Computed values

PBEsol (partly with r²SCAN force constants) + T-matrix and Boltzmann transport predicts that a W dopant on a Si site (WSi) in 4H-SiC (4H polytype, quasi-cubic (k) Si site, charge +2, no free-carrier scattering, averaged over directions) (remark: the same calculation in r2SCAN missed its lab check on dopants that give free carriers; the defect's scattering is probably a little low; from a small supercell, whose images affect the defect strongly) has a defect concentration for a 10% reduction in lattice thermal conductivity at 300 K of 6.7e+17 per cm³ and a defect concentration for a 50% reduction in lattice thermal conductivity at 300 K of 2.3e+19 per cm³.
HSE06 (partly with r²SCAN force constants) + T-matrix and Boltzmann transport gives interstitial Mg in C [Fd-3m] (neutral) (remark: the same calculation in r2SCAN missed its lab check; from a small supercell, whose images affect the defect strongly) a defect concentration for a 10% reduction in lattice thermal conductivity at 300 K of 1.1e+18 per cm³ and a defect concentration for a 50% reduction in lattice thermal conductivity at 300 K of 1.4e+19 per cm³.
HSE06 (partly with r²SCAN force constants) + T-matrix and Boltzmann transport gives F on O's site in α-Ga2O3 [R-3c] (charge +1, no free-carrier scattering, averaged over directions) (remark: the same calculation in r2SCAN missed its lab check on dopants that give free carriers; the defect's scattering is probably a little low) a defect concentration for a 10% reduction in lattice thermal conductivity at 300 K of 3.8e+20 per cm³.
HSE06 (partly with r²SCAN force constants) + T-matrix and Boltzmann transport predicts that a P dopant on an O site (PO) in bixbyite In2O3 [Ia-3] (charge +5, P relaxed off the site, like an interstitial beside a vacancy, no free-carrier scattering) (remark: the same calculation in r2SCAN missed its lab check on dopants that give free carriers; the defect's scattering is probably a little low; may not be converged in the phonon mesh; rough, as an atom is too loosely held to be harmonic) has a defect concentration for a 10% reduction in lattice thermal conductivity at 300 K of 3.6e+18 per cm³ and a defect concentration for a 50% reduction in lattice thermal conductivity at 300 K of 7.1e+19 per cm³.